DFT results

compound & symmetry & case & method & remark & ΔE$_{sub}$ [eV] \\
\hline
cubic Ti$_3$AuH$_3$ & Pm$\bar{3}$n & W-for-Ti substitution, 1 of 12 replaced & HSE06 & doubtful: it includes the strain energy of another functional's geometry & 1.73 \\
monoclinic Mg$_3$Cd$_2$Zn$_3$Se$_8$ & Pm & Hg-for-Zn substitution (site 2 of 3), 1 of 6 replaced & r²SCAN+D3(BJ)-ATM & - & 1.07 \\
Mo$_2$GaC MAX phase & P6$_3$/mmc & Sb-for-Mo substitution, 1 of 16 replaced & PET-MAD-S 1.6 (machine-learned potential) & - & 3.30 \\
Rh3NiZn4 & P4/mmm & Au substituting for Rh (8-fold site), 1 in 12 & r²SCAN+SOC & - & -0.08 \\
rhombohedral Sc$_4$Hf$_3$ZrN$_8$ & R$\bar{3}$m & P-for-N substitution (next to 2 Hf, 3 Sc and 1 Zr), 1 of 16 replaced & SOGGA & doubtful: it includes the strain energy of another functional's geometry & 3.65 \\
tetragonal Y$_3$ScAl$_4$ & P4/mmm & Sn-for-Al substitution (8-fold site), 1 of 16 replaced & r²SCAN+D3(BJ) & doubtful: it includes the strain energy of another functional's geometry & -0.30 \\
orthorhombic aluminium tetraoxycarbide & Cmc2$_1$ & As-for-C substitution, 1 of 6 replaced & LDA & doubtful: it includes the strain energy of another functional's geometry & 2.87 \\
W3SnS7Se & P3m1 & Bi substituting for S (site 7 of 7), 1 in 21 & rev-vdW-DF2 & doubtful: it includes the strain energy of another functional's geometry & 3.06 \\
trigonal Ga$_5$AlAs$_4$Sb$_2$ & P3m1 & Bi-for-Sb substitution (next to 4 Ga), 1 of 8 replaced & PET-MAD-S 1.6 (machine-learned potential) & - & 0.62 \\
hexagonal Mg$_4$IrNiIn$_2$ & P$\bar{6}$m2 & Mn-for-Mg substitution (next to 3 In, 3 Ir, 4 Mg and 1 Ni), 1 of 16 replaced & SevenNet-l3i5 (machine-learned potential) & - & 0.29 \\
monoclinic Pb$_2$Sn$_2$HgS$_5$ & Cm & Cl-for-S substitution (site 5 of 5), 1 of 15 replaced & PET-OMat-S (machine-learned potential) & - & -0.80 \\
monoclinic Si$_7$C & Pm & Mg-for-Si substitution (site 2 of 7), 1 of 28 replaced & HSE06 & doubtful: it includes the strain energy of another functional's geometry & 1.41 \\
tetragonal HfZrNi$_2$Ge$_4$ & P4mm & Y-for-Zr substitution, 1 of 4 replaced & PBEsol & - & 0.14 \\
In7AlP2Sb6 & Pm & Sn substituting for P (next to 4 In), 1 in 4 & PBEsol & - & 0.56 \\
1T-silicon ditelluride & - & Ir-for-Si substitution, 1 of 9 replaced & r²SCAN+rVV10 & doubtful: two programs disagree under rev-vdW-DF2 & -1.77 \\
tetragonal Au$_4$InBiSb$_2$ & I4/mmm & Pb-for-Bi substitution, 1 of 4 replaced & PET-OMAD-S (machine-learned potential) & - & 0.04 \\
A15 Ta$_3$Au & - & Mn-for-Ta substitution, 1 of 24 replaced & PBEsol & - & 0.36 \\
monoclinic In$_2$Ga$_4$BP$_7$ & Cm & Pb-for-In substitution (site 2 of 2), 1 of 4 replaced & HSE06 & doubtful: it includes the strain energy of another functional's geometry & 2.12 \\
Pt5Al3 & Pbam & Ni substituting for Al (next to 2 Al and 10 Pt), 1 in 12 & MACE-MPA-0 (machine-learned potential) & - & 2.08 \\
orthorhombic Ti$_2$FePtSb$_2$ & Fdd2 & Si-for-Sb substitution, 1 of 8 replaced & r2SCAN & - & 0.09 \\
orthorhombic La$_2$PdCu$_3$Al$_4$ & C222 & Fe-for-Cu substitution (4-fold site), 1 of 9 replaced & HSE06 & doubtful: it includes the strain energy of another functional's geometry & 0.98 \\
ZrPtSe4 & C2/m & P substituting for Se (next to 3 Pt), 1 in 24 & HSE06+D3(BJ) & doubtful: it includes the strain energy of another functional's geometry & 0.80 \\
monoclinic CoI$_2$O$_6$ & P2$_1$ & P-for-O substitution (site 1 of 6), 1 of 24 replaced & r²SCAN+rVV10 & doubtful: it includes the strain energy of another functional's geometry & 4.30 \\
monoclinic W$_2$Mo & C2/m & Ta-for-W substitution (next to 6 Mo and 2 W), 1 of 16 replaced & r2SCAN & - & -0.56 \\